When the removal of one surface atom as TiF(g) on rearranged form of bare C54-TiSi2(001), after adsorbing 3.8 F per nm² (1.57 nm² cell) is calculated with rev-vdW-DF2//r2SCAN+rVV10 (remark: not checked against measurements; a rebuilt layer, which a real surface needn't reach; an upper bound), the lowest removal energy found among the sites, with any ligands supplied by the surface is 5.90 eV.

When the etch step *TiI2 + *I → TiI3(g) (the Ti is an adatom, and takes I from the terrace) on Ti(0001) with 3.4 I per nm² on its terrace (1.19 nm² cell) is calculated with RPBE//r2SCAN+rVV10 (remark: not checked against measurements; its electronic state is in doubt; r2SCAN+rVV10's magnetism here may be an artefact; the product is barely a minimum; the saddle may be that of another motion), the backward barrier from the adsorbed product state is 0.01 eV.

When an O atom (bonded to 1 In and 2 Ga; 2.50 Å from the defect) at an O vacancy with one H 2.7 Å away (charge -1; as H on metal; the missing O was bonded to 2 In and 1 Ga; the metals nearest to the vacant site are In at 1.5 Å, Ga at 1.7 Å, In at 2.9 Å, Zn at 3.2 Å and In at 3.3 Å) in amorphous oxide with a metal composition of In:Ga:Zn = 3:1:1 is calculated with HSE06 on r2SCAN geometries (remark: such values missed their lab check; a learned potential made the glass; metals trap two of the electrons, and in HSE06 such forms are almost never as stable as charge +1; includes a lasting rearrangement of the glass), the nuclear quadrupole coupling constant C_Q of ¹⁷O is 4.61 MHz.

We ran CCSD(T)//ωB97X-D3(BJ) on the gas-phase ion-pair formation e⁻ + W(CO)3(N2) → W(CO)2(N2)⁻ + CO⁺ + e⁻ (remark: not checked against measurements) and found that its 0 K thermochemical limit for the reaction is 14.55 eV.

When the reaction O-H* + O-GaMe2* → (O)2GaMe* + CH4 (later ligand exchange; following O-H* + GaMe3 → O-GaMe2* + CH4; the grafted Ga is bonded to two O of the surface) on amorphous InGaZnO4 with 6.9 OH/nm² (surface supercell of 1.16 nm²) is calculated with HSE06-D3(BJ)//r2SCAN+rVV10 (remark: not checked against measurements; one patch of a glass that a learned potential made), the energy change of reaction to the separated products at the most favorable site identified is -0.10 eV.

We ran RPBE//r2SCAN+rVV10 on the reaction Al* + N2H4(g) → Al(N2H4)* at a top Al atom (originally bonded to 6 F) on 6-coordinate surface site on α-AlF3(01-12) (cell area 1.92 nm²) (remark: not checked against measurements; a state may be metastable) and found that its reaction energy ΔE for taking up the ligand is -1.47 eV.

We ran r2SCAN+rVV10//rev-vdW-DF2 on the dissociation of Al(CH3CH(CH2)CH3)Cl2* into Al(CH3CH(CH2)CH3)Cl* and Cl* on Al-terminated NiAl(100) (remark: this method puts whole depositions too far uphill) and found that its reaction energy relative to isolated adsorbed species, without coadsorbate interactions is 0.06 eV.

We ran GGA-PBEsol on the band of the C-C stretch of CH bonded to two C and two Ru (mixed with the bend of CH bonded to two C and two Ru; C-C stretch of CH bonded to two C and Ru; one mode per cell) at the reacting site after the step RuCp2 → C10H9Ru* + H* (RuCp2 dissociates at a C-H bond of a ring) on Ru(0001) with hcp-site O at one-quarter-monolayer coverage in a (2×2) arrangement (simulation cell of 1.0 nm²) (remark: the product may have lower forms) and found that its bond length averaged over the stretching bonds is 1.481 Å.

We ran HSE06-D3(BJ)//r2SCAN+rVV10 with a CCSD(T) cluster correction on the reaction O-H* + O-SiMe(OMe)2* → (O)2SiMe(OMe)* + MeOH (later ligand exchange; following O-H* + SiMe(OMe)3 → O-SiMe(OMe)2* + MeOH; the grafted Si is bonded to one O of the surface) on amorphous SiO2 with a surface OH density of 4.1 nm⁻² (simulation cell of area 1.45 nm²) (remark: r2SCAN+rVV10 missed its lab check on barriers; one patch of a glass that a learned potential made) and found that its reaction barrier is 1.42 eV and its backward activation energy from the adsorbed product complex is 1.08 eV.

When InSb (F-43m) with Sn on 3.12% of the Sb sites (4.5×10²⁰ cm⁻³) (periodic array of neutral dopants, at the undoped r2SCAN+rVV10 lattice, no spin-orbit coupling) is calculated with HSE06 on r2SCAN geometries (remark: this method missed its lab check), the increase in the optical gap ΔE_g,opt (undoped host, rigid bands, equal hole density) is 0.402 eV, the plasma effective mass of holes (undoped host, rigid bands, same carrier density) is 0.370 m₀ and the unscreened Drude plasma frequency of the pure host with equivalent rigid-band hole doping is 1.30 eV.

When Sb-doped diamond (Fd-3m) with [Sb] = 5.5×10²¹ cm⁻³ (3.12 at.% on C sites) (periodic charge-neutral doping, pristine r2SCAN lattice constants, SOC not included) is calculated with r²SCAN (remark: not checked against measurements), the carrier group velocity at the Fermi surface divided by that of the pristine host band, corrected for the array's zone folding is 0.90, the Fermi-surface spectral weight of the unfolded band is 82 %, the contribution of antimony orbitals to the band on the Fermi surface (FS) is 20 % and the site-projected band weight at the Fermi surface (replaced atom, before doping) is 3.1 %.

When gaseous AlMe2(NC4H8) (name: dimethyl(pyrrolidino)aluminium) is calculated with binary-encounter-Bethe (BEB) theory on Hartree-Fock orbitals with an ωB97M-V threshold (remark: not checked against measurements), the 10 eV total electron ionisation (EI) cross-section is 0.384 Å², the 12 eV total electron ionisation (EI) cross-section is 0.943 Å², the 15 eV total electron ionisation (EI) cross-section is 2.85 Å², the 20 eV total electron ionisation (EI) cross-section is 7.60 Å², the 30 eV total electron ionisation (EI) cross-section is 14.4 Å² and the 50 eV total electron ionisation (EI) cross-section is 20.0 Å².

When the removal of one surface atom as HfF4(g) on structurally rearranged fluorine-bearing amorphous HfO2 that has adsorbed 5.0 HF molecules per square nanometer (cell area 1.20 nm²) is calculated with RPBE//r2SCAN+rVV10 (remark: not checked against measurements; a rebuilt layer, which a real surface needn't reach; an upper bound; one patch of a glass that a learned potential made), the lowest removal energy found among the sites, with any ligands supplied by the surface is 1.15 eV.

We ran RPBE on germanium diffusion in bulk face-centered cubic rhodium (remark: the same calculation in r2SCAN missed its lab check) and found that its E(substitutional Ge) − E(most stable Ge state there) is 0.00 eV and its excess energy of the Ge_Rh–V_Rh defect complex over the most favorable Ge state there is 1.49 eV.

When interstitial As in HfSiO4 (I41/amd) (with the pure elements as reservoirs) is calculated with HSE (remark: a lower state may be missing; not checked against measurements), the formation energy with the Fermi level at midgap is 8.33 eV, the preferred defect charge q with the electron chemical potential at mid-gap is 3 e, the formation energy (charge +3, Fermi level at VBM) is -2.54 eV, the formation energy (charge +1, Fermi level at VBM) is 4.82 eV, the formation energy (charge -1, Fermi level at VBM) is 13.12 eV and the formation energy (charge -3, Fermi level at VBM) is 23.33 eV.

When an AbC CaB-derived SnSSe/PtSe2 bilayer with the upper SnSSe layer translated by 5/6 of the long diagonal, Se-Sn-S from the bottom (AbC AbC at 1/3, sites lettered bottom first, anions capitalized, common strained lattice) is calculated with r2SCAN+rVV10 (remark: not checked against measurements), the interlayer sliding energy measured from the AbC AbC registry is 51.44 meV per unit cell, the vertical distance between the nearest atomic planes of adjacent layers is 3.516 Å and the dipole potential step (upper vacuum relative to lower vacuum) is -237.8 mV.

When the oxidation of the Si–Ge linkage in the SiGe model compound SiF3–Ge(SiH3)3 with AcOOH in H2O (3 additional explicit water molecules, 1 M etchant, stepwise oxidation) is calculated with LC-ωPBE-D3(BJ)/SMD//B3LYP-D4 (remark: this method missed its lab check), the relative Gibbs energy of the post-reaction complex (25 °C, separated reactants as zero) is -426.9 kJ mol⁻¹.

When S_ad on free-standing ML InSe is calculated with HSE (remark: the defect holds the carrier little better than the perfect sheet does; the same atoms are lower as another defect; such values missed their lab check), the ε(+1/0) − E_v is -0.13 eV, the donor ionization energy (+1/0) is 2.39 eV and the (+1/0) transition level referenced to vacuum is -6.56 eV.

When CH3* + O* -> CH2* + OH* on Ir (100) is calculated with optB88-vdW//rev-vdW-DF2 (remark: not checked against measurements), the reaction energy relative to isolated adsorbed species, without coadsorbate interactions is -0.43 eV.

When N at a vacancy trap on the Hf sublattice of HfB2 (P6/mmm) (N coordinated by 2 B) is calculated with r²SCAN (remark: rough, from a coarse k-mesh), the Ω_rel is 0.9 Å3.

We ran r2SCAN with HSE06 band edges on W on Mg's site in MgAl2O4 spinel (Fd-3m) (in the growth that favours it most, with chemical potentials relative to the elements of 0 eV for W and -3.01 eV for Mg) (remark: not checked against measurements) and found that its formation energy (charge +2, Fermi level at VBM) is -4.00 eV, its formation energy (charge +1, Fermi level at VBM) is 0.51 eV, its formation energy (charge 0, Fermi level at VBM) is 5.95 eV, its formation energy (charge -1, Fermi level at VBM) is 12.40 eV, its formation energy (charge -2, Fermi level at VBM) is 18.95 eV and its formation energy with the Fermi level at midgap is 3.18 eV.

We ran r²SCAN on an O atom (bonded to 2 In and 2 Ga; 2.74 Å from the defect) at an O vacancy (charge +2; the missing O was bonded to 1 In and 2 Ga; nearest metals Ga at 1.9 Å, Ga at 2.3 Å, In at 2.5 Å, In at 3.0 Å and Ga at 3.2 Å) in amorphous In-Ga-Zn oxide (In:Ga:Zn = 2:3:1) (remark: not checked against measurements; a learned potential made the glass; without the cell's charged background, about 0.2 eV higher per unit of positive charge; with the core hole its sign may differ) and found that its initial-state O 1s core-level shift (CLS) from the mean O binding energy in the defect-free film is 0.40 eV and its initial-state oxygen 1s core-electron binding energy minus that of the same atom without the defect is 0.32 eV.

When the surface dissociation step SiCl2I* + * → SiCl2* + I* on Si/Ti-terminated Ti5Si3(0001) is calculated with harmonic transition-state theory on RPBE//rev-vdW-DF2 (remark: the program warned about an electronic state), the decadic logarithm of the forward rate coefficient in s⁻¹ at 200 °C is 5.6, the decadic logarithm of the forward rate coefficient in s⁻¹ at 300 °C is 6.8, the decadic logarithm of the forward rate coefficient in s⁻¹ at 400 °C is 7.6 and the log10 of the reverse rate coefficient in s⁻¹ per surface site at 300 °C, for unit coverages of the reacting species is -4.7.

We ran ωB97X-D3(BJ) on the product complex of the gas-phase protolysis Rh(EtCp)(chd) + HI → Rh(chd)I + EtCpH (singlet; EtCpH: 1-ethylcyclopentadiene, chd: 1,3-cyclohexadiene) and found that its distance between the H and C atoms that become bonded in the reaction is 1.10 Å and its Mayer bond order of the H–C bond formed in the reaction is 0.94.

When dissociation of adsorbed Si2H6 into 2 adsorbed SiH3 on Mo(110) at a F precoverage of 7.1 nm⁻² (A = 1.12 nm²) is calculated with rev-vdW-DF2 (remark: this method missed its lab check on clean surfaces' barriers; the layer rearranges into a higher form than its reference, and a lower one may exist; an adsorbed state may be short-lived; no saddle, and the path may rise further), the proposed-path peak energy vs. separately adsorbed products is 0.05 eV.

When an O atom (bonded to 4 In; 2.64 Å from the defect) at an O vacancy holding one H (charge +1; as H on metal; the missing O was bonded to 3 In and 1 Ga; nearest metals In at 2.1 Å, Ga at 2.2 Å, In at 2.2 Å, In at 2.5 Å and In at 3.4 Å) in a-In-Ga-O (cation ratio In:Ga = 3:1) is calculated with r²SCAN (remark: not checked against measurements; a learned potential made the glass; without the cell's charged background, about 0.2 eV higher per unit of positive charge; with the core hole its sign may differ), the initial-state O 1s core-level shift (CLS) from the mean O binding energy in the defect-free film is 0.25 eV and the initial-state oxygen 1s core-electron binding energy minus that of the same atom without the defect is 0.12 eV.

We ran r²SCAN on the (P_Ge–N_O) defect complex in quartz-type GeO2 (charge 0, C1 symmetry, local vibrational mode: the 2nd highest of 7) (remark: may lie within the host's longitudinal optical band) and found that its fractional contribution to the mode's kinetic energy from the largest contributor of 3 oxygen atoms 1.58 Å from the defect's phosphorus is 0.38, its fractional contribution to the mode's kinetic energy from the 2nd largest contributor of 3 oxygen atoms 1.58 Å from the defect's phosphorus is 0.31, its proportion of the vibrational mode's kinetic energy localised on the phosphorus of the defect is 0.10, its fraction of the mode's kinetic energy on an O atom 1.58 Å from the defect's P (3rd largest fraction among 3 such atoms) is 0.06 and its proportion of the vibrational mode's kinetic energy localised on the nitrogen of the defect is 0.03.

We ran LAK on r2SCAN geometries on a Ga atom (with a share of the trapped electrons; neighbours O at 1.90, 1.90 and 1.91 Å; nearest metal Ga at 2.39 Å; 2.25 Å from the defect) at an O vacancy holding one H (charge -1; as H on metal; the missing O was bonded to 3 Ga; nearest metals Ga at 1.9 Å, Ga at 2.2 Å, Ga at 2.5 Å, Ga at 2.5 Å and Ga at 2.9 Å) in a-In-Ga-O (cation ratio In:Ga = 1:2) (remark: such values missed their lab check; a learned potential made the glass; metals trap two of the electrons, and in HSE06 such forms are almost never as stable as charge +1; includes a lasting rearrangement of the glass) and found that its ⁷¹Ga quadrupole coupling C_Q (eQV_zz/h) is -22.3 MHz and its asymmetry parameter of the nuclear quadrupole interaction is 0.31.

We ran PBE0-D3(BJ)/SMD//B3LYP-D4 on the aqueous cleavage of the Si-Ge bond of SiH2(GeH3)-GeH3 (a cluster model of SiGe) by water (6 further explicit waters, in pure water, associative path) (remark: this method missed its lab check) and found that its Gibbs free energy of the reactant complex relative to the separated reactants at 25 °C is 20.6 kJ mol⁻¹, its free energy of intermediate 1 (adduct) at 25 °C with respect to the separated reactants is 87.8 kJ mol⁻¹, its ΔG‡(TS2) with respect to the separated reactants for Si–Ge bond scission at 25 °C is 100.3 kJ mol⁻¹, its free energy of intermediate 2, with the bond cleaved and a new group on the centre, relative to the isolated reactants at 25 °C is 89.1 kJ mol⁻¹ and its relative Gibbs energy of the post-reaction complex (25 °C, separated reactants as zero) is -19.1 kJ mol⁻¹.

We ran DD-r2SCAN on an As_Ga center in cubic GaP (global-minimum configuration found for each charge state) (remark: not checked against measurements) and found that its principal value of the isotropic elastic dipole tensor, P, for q = 0 (positive = expansive) is 5.2 eV.

When a free-standing (111) slab of polar orthorhombic (Pca21) Hf0.5Zr0.5O2 with 6 cation layers (polar axis c, Hf and Zr in alternate planes, with 1 × (OH⁻ added on the positive face and H⁺ added on the negative face), doped with 1 La for Hf and 1 interstitial H per 45 Å² cell, dopants in the outermost cation layer at the polarization's positive face) is calculated with PBEsol on r2SCAN+rVV10 geometries (remark: the same calculation in r2SCAN+rVV10 missed its lab check), the energy of segregation from the slab's innermost layers (negative when energetically favourable) is -2.439 eV per La.

We ran r²SCAN on a Ga atom (bonded to 4 O; 3.16 Å from the defect) at an O vacancy holding one H (charge -1; as H on metal; the missing O was bonded to 2 Ga and 1 Zn; nearest metals Ga at 1.6 Å, Zn at 1.7 Å, Ga at 1.9 Å, Ga at 2.9 Å and Zn at 3.4 Å) in amorphous oxide with a metal composition of In:Ga:Zn = 1:3:2 (remark: such values missed their lab check; a learned potential made the glass; it may ionize in a larger cell; metals trap two of the electrons, and in HSE06 such forms are almost never as stable as charge +1) and found that its ⁷¹Ga quadrupole coupling C_Q (eQV_zz/h) is 8.5 MHz and its asymmetry parameter of the nuclear quadrupole interaction is 0.41.